Simulation summary

In experiments on unstrained MnTe (NiAs type, P63/mmc), the ordered moment is 5 μB (for Mn). Within DFT-LDA, MnTe in P63/mmc (+1.5% biaxial strain in the (11-20) plane, other dimensions held) is found to have an electronic density of states near the Fermi level (within about 0.2 eV) of 0.452 states/eV per atom, a Fermi velocity averaged over the Fermi surface of 2.893 10⁵ m/s and a largest single-site spin moment (m_max) of 3.592 μ_B.
Within PBE+D3, orthorhombic InBAsSb in Pmm2, orthorhombic (under biaxial strain of -0.5% in the (001) plane) is found to have an electronic density of states near the Fermi level (within about 0.2 eV) of 0.433 states/eV per atom and a Fermi velocity averaged over the Fermi surface of 6.488 10⁵ m/s.